Calculated properties

Compound & Space group & Case & experiment & Functional & Remark & Work function [eV] \\
\hline
TiW$_2$CN$_2$ & P-6m2 & (11-20) facet, 4.3 Å thin film & - & PBEsol & - & 4.23 \\
K & Im-3m & (110) surface, 11.1 Å film & work function 2.39 eV (single crystal, (110) face) & PBE & doubtful: the k-mesh, or the interpolation on it, may be too coarse & 2.44 \\